First-principles data

DFT-r2SCAN run on Mg2AlB6 (space group Pbam) finished: absorptance averaged over the solar spectrum in the opaque limit = 40 %, luminous transmittance of a 10 nm thick film = 45 %, hyperbolic window width = 0.00 eV, mean imaginary dielectric constant ε₂ due to interband transitions at wavelengths of 800 to 2500 nm = 20